We ran SevenNet-l3i5 (machine-learned potential) on orthorhombic Re₂LuSiC (Cmcm, orthorhombic) and found that its Hill shear modulus is 45.64 GPa, its aggregate Young's modulus Y (VRH) is 127.7 GPa, its ν_H is 0.400, its polycrystalline P-wave velocity is 4.644 km s⁻¹, its shear sound speed (polycrystalline) is 1.900 km s⁻¹ and its θ_D from elastic constants is 257.2 K. We ran r2SCAN on rhombohedral Pt₂MnCa₇O₁₂ (R32, rhombohedral) and found that its magnetic moment is 0.23 μB per atom. When L11 CuNi (R3̄m, rhombohedral) is calculated with vdW-DF-cx, the atomic volume is 10.9 Å3/atom. We ran PBEsol on rhombohedral HfCaO₂F₂ (R3m, rhombohedral) and found that its E_form is -3.66 eV per atom.